According to ωB97M-V//r2SCAN+rVV10, COS adsorbed on α-cristobalite SiO2(101) with 2.4 OSiMe3 and 2.4 OH per nm² (coverage 0.61 per nm², reacted: C2H3SO (with CH3 from the surface, on Si)) (remark: not checked against measurements; one of several forms of this termination; other products may be lower) has an energy change on reactive adsorption of the gas-phase molecule (negative if exothermic) of -0.91 eV.
At the HSE06-D3//r2SCAN+rVV10 level, BCl3 on a clean silicon (100) surface, p(2×2) reconstruction with asymmetric (buckled) dimers (coverage 0.85 per nm², reacted: split into BCl2 (on Si) and Cl (on Si), 1 B-Cl bond opened) (remark: the same calculation in r2SCAN+rVV10 missed its lab check; other products may be lower) shows an energy change on reactive adsorption of the gas-phase molecule (negative if exothermic) of -2.45 eV.
At the r2SCAN+rVV10 level, GaCl3(ads) on clean Ir(111) (coverage 0.98 per nm², reacted: split into GaCl2 (on Ir) and Cl (on Ir), 1 Ga-Cl bond opened) (remark: this method missed its lab check; counts from the monomer, though the vapour can be largely dimers; other products may be lower) shows an energy change on reactive adsorption of the gas-phase molecule (negative if exothermic) of -2.72 eV.
At the HSE06-D3//r2SCAN+rVV10 level, ClF3 adsorbed on hydroxylated wurtzite ZnO(10-10), with 3.0 terminal OH, 3.0 bridging OH and 3.0 H2O per nm² (coverage 0.75 per nm², reacted: split into OFCl (with O from the surface, unbound) and 2 × F (on Zn), 2 Cl-F bonds opened) (remark: not checked against measurements; other products may be lower) shows an energy change on reactive adsorption of the gas-phase molecule (negative if exothermic) of -2.51 eV.